Calculated properties

crystal	space group	case	theory	result
Na2NbCl2Br4	C2/m	-	PBEsol+DMFT	maximum long-time d-shell magnetic moment in the paramagnetic phase 0.939 μB; instantaneous d-shell moment (maximum over sites) 1.641 μB
monoclinic Au₄TiCu	C2/m	2 + 2 superlattice	PBEsol+DMFT	maximum long-time d-shell magnetic moment in the paramagnetic phase 0.299 μB; instantaneous d-shell moment (maximum over sites) 1.675 μB; quasiparticle mass enhancement 1.210
tetragonal CrRh₃Zn₂	P4/mmm	-	PBEsol+DMFT	maximum long-time d-shell magnetic moment in the paramagnetic phase 2.441 μB; instantaneous d-shell moment (maximum over sites) 2.994 μB
cubic Co₂NiAl	Fm3̄m	-	PBEsol+DMFT	maximum long-time d-shell magnetic moment in the paramagnetic phase 0.564 μB; instantaneous d-shell moment (maximum over sites) 1.465 μB; quasiparticle mass enhancement 1.992
MnFeB	P4/mbm	1 + 1 superlattice	PBEsol+DMFT	maximum long-time d-shell magnetic moment in the paramagnetic phase 0.649 μB; instantaneous d-shell moment (maximum over sites) 2.028 μB; quasiparticle mass enhancement 1.771
Ni₂SnTe₂	-	atomically thin sheet, two layers, turned 180°, Te over Sn	PBEsol+DMFT	maximum long-time d-shell magnetic moment in the paramagnetic phase 0.070 μB; instantaneous d-shell moment (maximum over sites) 0.982 μB; quasiparticle mass enhancement 1.183
L12 MnNi3	Pm-3m	-	PBEsol+DMFT	maximum long-time d-shell magnetic moment in the paramagnetic phase 3.340 μB; instantaneous d-shell moment (maximum over sites) 3.542 μB
hexagonal Nb₂Co₃Ge	P6₃/mmc	-	PBEsol+DMFT	maximum long-time d-shell magnetic moment in the paramagnetic phase 0.173 μB; instantaneous d-shell moment (maximum over sites) 1.745 μB; quasiparticle mass enhancement 1.308
tetragonal MnVFeSi	I4̄m2	3 + 3 superlattice	PBEsol+DMFT	maximum long-time d-shell magnetic moment in the paramagnetic phase 1.926 μB; instantaneous d-shell moment (maximum over sites) 2.529 μB
rhombohedral AuNiO₂	R3̄m	-	PBEsol+DMFT	maximum long-time d-shell magnetic moment in the paramagnetic phase 1.581 μB; instantaneous d-shell moment (maximum over sites) 1.743 μB; quasiparticle mass enhancement 4.143
tetragonal Ta₄MnP	P4/mcc	-	PBEsol+DMFT	maximum long-time d-shell magnetic moment in the paramagnetic phase 0.519 μB; instantaneous d-shell moment (maximum over sites) 2.011 μB; quasiparticle mass enhancement 1.152
hexagonal PdPtGe	P6₃mc	-	PBEsol+DMFT	maximum long-time d-shell magnetic moment in the paramagnetic phase 0.019 μB; instantaneous d-shell moment (maximum over sites) 0.740 μB; quasiparticle mass enhancement 1.015
MnSeS	P-3m1	2 + 2 superlattice	PBEsol+DMFT	maximum long-time d-shell magnetic moment in the paramagnetic phase 2.996 μB; instantaneous d-shell moment (maximum over sites) 3.258 μB
CoIn2	I4/mcm	-	PBEsol+DMFT	maximum long-time d-shell magnetic moment in the paramagnetic phase 0.230 μB; instantaneous d-shell moment (maximum over sites) 1.402 μB; quasiparticle mass enhancement 1.401
orthorhombic Mn₅Co	Cmmm	-	PBEsol+DMFT	maximum long-time d-shell magnetic moment in the paramagnetic phase 0.829 μB; instantaneous d-shell moment (maximum over sites) 2.213 μB; quasiparticle mass enhancement 1.983
tetragonal HfZrTi₂Ge₂	P4mm	1 + 1 superlattice	PBEsol+DMFT	maximum long-time d-shell magnetic moment in the paramagnetic phase 0.298 μB; instantaneous d-shell moment (maximum over sites) 1.659 μB; quasiparticle mass enhancement 1.244
tetragonal CoCu₂Ni₂	I4mm	-	PBEsol+DMFT	maximum long-time d-shell magnetic moment in the paramagnetic phase 1.116 μB; instantaneous d-shell moment (maximum over sites) 1.679 μB; quasiparticle mass enhancement 2.527
monoclinic Fe₃CoPt₂	P2/m	-	PBEsol+DMFT	maximum long-time d-shell magnetic moment in the paramagnetic phase 2.424 μB; instantaneous d-shell moment (maximum over sites) 2.709 μB
tetragonal MgNbFeCo	P4/nmm	1 + 1 superlattice	PBEsol+DMFT	maximum long-time d-shell magnetic moment in the paramagnetic phase 0.161 μB; instantaneous d-shell moment (maximum over sites) 1.742 μB; quasiparticle mass enhancement 1.425
hexagonal Mn₆CoNi	P6̄m2	2 + 2 superlattice	PBEsol+DMFT	maximum long-time d-shell magnetic moment in the paramagnetic phase 0.699 μB; instantaneous d-shell moment (maximum over sites) 2.163 μB; quasiparticle mass enhancement 1.624
tetragonal Co₄CuAg	P4/nmm	2 + 2 superlattice	PBEsol+DMFT	maximum long-time d-shell magnetic moment in the paramagnetic phase 1.030 μB; instantaneous d-shell moment (maximum over sites) 1.673 μB; quasiparticle mass enhancement 2.874
orthorhombic Li₂MnBr₂Cl₂	Cmmm	1 + 1 superlattice	PBEsol+DMFT	maximum long-time d-shell magnetic moment in the paramagnetic phase 4.860 μB; instantaneous d-shell moment (maximum over sites) 4.874 μB
tetragonal Co₄Fe₂AlGa	P4/mmm	1 + 1 superlattice	PBEsol+DMFT	maximum long-time d-shell magnetic moment in the paramagnetic phase 2.575 μB; instantaneous d-shell moment (maximum over sites) 2.781 μB
FeB-type TiSi	Pnma	-	PBEsol+DMFT	maximum long-time d-shell magnetic moment in the paramagnetic phase 0.059 μB; instantaneous d-shell moment (maximum over sites) 1.638 μB; quasiparticle mass enhancement 1.141
VSn	P6/mmm	-	PBEsol+DMFT	maximum long-time d-shell magnetic moment in the paramagnetic phase 0.487 μB; instantaneous d-shell moment (maximum over sites) 1.982 μB; quasiparticle mass enhancement 1.565
NbTaCo3Ir	R3m	-	PBEsol+DMFT	maximum long-time d-shell magnetic moment in the paramagnetic phase 0.417 μB; instantaneous d-shell moment (maximum over sites) 1.751 μB; quasiparticle mass enhancement 1.494
cubic HfNbCr₄	F4̄3m	-	PBEsol+DMFT	maximum long-time d-shell magnetic moment in the paramagnetic phase 0.191 μB; instantaneous d-shell moment (maximum over sites) 2.015 μB; quasiparticle mass enhancement 1.243
NbAs2	C2/m	-	PBEsol+DMFT	maximum long-time d-shell magnetic moment in the paramagnetic phase 0.000 μB; instantaneous d-shell moment (maximum over sites) 1.711 μB; quasiparticle mass enhancement 1.059
hexagonal NbTe₂	P6̄m2	-	PBEsol+DMFT	maximum long-time d-shell magnetic moment in the paramagnetic phase 0.303 μB; instantaneous d-shell moment (maximum over sites) 1.762 μB; quasiparticle mass enhancement 1.189
α-Ti	P63/mmc	-	PBEsol+DMFT	maximum long-time d-shell magnetic moment in the paramagnetic phase 0.139 μB; instantaneous d-shell moment (maximum over sites) 1.681 μB; quasiparticle mass enhancement 1.214
tetragonal Fe₄Al₃Si	P4/mmm	-	PBEsol+DMFT	maximum long-time d-shell magnetic moment in the paramagnetic phase 0.534 μB; instantaneous d-shell moment (maximum over sites) 1.695 μB; quasiparticle mass enhancement 1.569
orthorhombic TiPtSi	Pnma	-	PBEsol+DMFT	maximum long-time d-shell magnetic moment in the paramagnetic phase 0.076 μB; instantaneous d-shell moment (maximum over sites) 1.630 μB; quasiparticle mass enhancement 1.155